DFT results

Formula; Space group; System; Functional; Remark; Defect formation energy [eV]
kappa-Zr9Mo4Ni; -; neutral Zr vacancy, site 12k at 0.2 0.4 0.06, Zr-rich; DFT-r2SCAN; ends as Ni on Zr's site beside a vacancy of Ni; 2.8
HfNi2Si2; I4/mmm, #139; neutral Ni vacancy, Ni-rich; DFT-r2SCAN; -; 1.3
Ca3Ir4Si4; I-43m; neutral Ca vacancy, Ca-rich; DFT-r2SCAN; -; 2.7
CaPtSn; Pnma, #62; neutral Pt vacancy, Pt-rich; DFT-r2SCAN; -; 2.2